formula	symmetry	system	theory	remark	result
BaTaO3	#221	-1.5% biaxial strain in the (111) plane	GGA-PBE	-	strain energy Es 5.574 meV per atom; mean in-plane normal stress in the tension-positive convention -4.195 GPa
NiW	#25	-1.5% biaxial strain in the (001) plane	GGA-PBEsol	-	volume per atom 12.9 A^3/atom
Ta2W3CN4	#38	-	GGA-PBE	-	density of states within about 0.2 eV of the Fermi energy 0.332 states/eV per atom
MgCd5S3Te3	#6	+1.2% biaxial strain in the (001) plane	GGA-PBE	-	volume per atom 30.4 A^3/atom
Mg2Zn3O5	#160	at 6 GPa	mBJ	-	hole effective mass (harmonic mean over directions) 1.380 m0
GeSiO4	#69	at 12 GPa	rigid-ion Morse (force field)	-	volume per atom 17.8 A^3/atom
TaNbN2	P4/mmm	-	LDA	-	volume per atom 10.2 A^3/atom
molybdenum disulfide	-	free-standing 2D crystal, +1.5% uniaxial strain along a shortest lattice vector	GGA-PBEsol	-	lowest zone-center optical phonon frequency (negative if imaginary) 282.2 cm^-1
CuPt-ordered InGaSb2	-	-	GGA-PBEsol	doubtful: the k-mesh, or the interpolation on it, may be too coarse	Debye temperature ΘD from the average sound velocity 212.4 K
InGa2As3	#119	+0.8% biaxial strain in the (001) plane	GGA-PBEsol	-	lowest zone-center optical phonon frequency (negative if imaginary) 55.45 cm^-1
Pt2SiGe	#26	-	GGA-PBEsol	-	volume per atom 15.7 A^3/atom
Ba2MnSn2O7	#113	-	PBE+U	-	E_f -2.40 eV per atom
B3P2As	I-4m2	-1% uniaxial strain along [100]	GGA-PBEsol	-	lowest zone-center optical phonon frequency (negative if imaginary) 208.4 cm^-1
FeCoPt2	#160	-	EAM (force field)	-	total-energy difference E − E_Cmmm 147.1 meV per atom
Li2NbVF6	R3	-	LDA	doubtful	hole effective mass (harmonic mean over directions) 2.692 m0
Ta5AlSiC3	R3m	-	AM05	doubtful: it includes the strain energy of another functional's geometry	E_f -0.60 eV per atom
Ni4AgAuSn2	#123	+1.5% biaxial strain in the (001) plane	MACE-MPA-0 (machine-learned potential)	-	strain energy Es 1.018 meV per atom; mean in-plane normal stress in the tension-positive convention 0.786 GPa
kagome LuMn6Sn6	-	+2% biaxial strain in the (0001) plane, other dimensions held	WC	-	net magnetic moment μ 1.07 μ_B/atom
NiTi2	#225	-	PET-MAD-S 1.6 (machine-learned potential)	without LO-TO splitting	top zone-centre optical mode 247 cm^-1
In2AlSb3	#119	+0.5% biaxial strain in the (001) plane	PET-OMat-S (machine-learned potential)	-	volume per atom 34.4 A^3/atom
PtAu	R-3m	-	EAM (force field)	-	bulk modulus B 175 GPa
monoclinic cobalt diantimonide	-	+1.2% uniaxial strain along [100]	GGA-PBEsol	-	volume per atom 19.6 A^3/atom
YCu2InO4	P-3m1	-	MACE-MPA-0 (machine-learned potential)	without LO-TO splitting	top zone-centre optical mode 672 cm^-1
Pb2ZrRuO6	Fm-3m	at 8 GPa	r²SCAN	-	net magnetic moment μ 0.20 μ_B/atom